Ge2OF5 in C2/m / SevenNet-0 (machine-learned potential) / formation energy from the elements: -2.14 eV atom⁻¹
CuCo in P-6m2, -1.6% biaxial strain in the (11-20) plane / WC / D(E) averaged from about 0.2 eV below to about 0.2 eV above EF: 0.930 states/eV per atom / ⟨vF⟩: 3.403 10⁵ m/s / spin polarisation near the Fermi level: -64.24 % / highest spin magnetic moment among all atomic sites: 1.611 μB
AlB2N3 in P6_3mc, -0.5% biaxial strain in the (0001) plane / DFT-LDA / lattice parameter a: 2.711 Å / c lattice constant: 13.56 Å / density: 3.487 g/cc / avg. NN distance rNN: 1.586 Å / shortest bond length from B to its first coordination sphere: 1.511 Å / maximum first-shell bond length around boron: 1.653 Å
Sc2GeHfO7 in Cm / DFT (PBE) / theoretical lowest direct bandgap: 4.433 eV
ZrAl2BaO6 in P4/mmm / MACE-MPA-0 (machine-learned potential) / lowest Γ-point phonon frequency excluding acoustic modes (imaginary reported as negative): -215.3 cm⁻¹
Rb3Cl2Br in P-3m1 / PBE0@PBE / theoretical lowest direct bandgap: 6.542 eV
PrLaCl6 in P-6, +2.4% biaxial strain in the (0001) plane / DFT (PBEsol) / lattice parameter a: 7.583 Å / c lattice constant: 4.167 Å / density: 3.941 g/cc / avg. NN distance rNN: 2.871 Å / shortest bond length from Pr to its first coordination sphere: 2.856 Å / maximum first-shell bond length around praseodymium: 2.981 Å
Zr2NbScCl6 in Amm2, at 1.5 GPa / rVV10 / average volume per atom: 21.7 Å³ per atom